Computed values

[HSE06@PBE] BiSbSTe2, sheet: theoretical band gap = 1.2 eV
[GGA-PBEsol] zinc-blende SiGe (F-43m, #216): theoretical band gap = 0.5 eV; vs experiment: Si0.5Ge0.5 (alloy, amorphous): optical gap = 1.43 eV (film, hydrogenated a-Si,Ge:H, about 50 at.% Ge, magnetron sputtered, Tauc plot)
[LAK] gamma-HFeO2 (Cmcm, #63), P = 2.5 GPa (remark: not the ground state): theoretical band gap = 1.0 eV
[DFT-LDA] CaMnS2 (R3m) (remark: not the ground state): theoretical band gap = 0.7 eV
[GGA-PBE] hexagonal close-packed technetium, uniaxial strain ε = +2.4% along [1-100]: theoretical band gap = 0.0 eV; vs experiment: unstrained Tc (hcp, P63/mmc): band gap = 0 eV (a metal, no gap)
[r2SCAN0] SrHfSb2Te2 (P4mm, #99), biaxially strained by -2.25% in the (100) plane, cell otherwise fixed: theoretical band gap = 0.0 eV
[GW (G0W0@PBE)] TiSiC2 (P3m1), -1% uniaxial strain along [0001] (remark: doubtful: the step to a band edge, which was taken from another method's bands, may not hold here): theoretical band gap = 1.8 eV
[GGA-PBE] Ga2PCl (R-3m, #166): theoretical band gap = 0.0 eV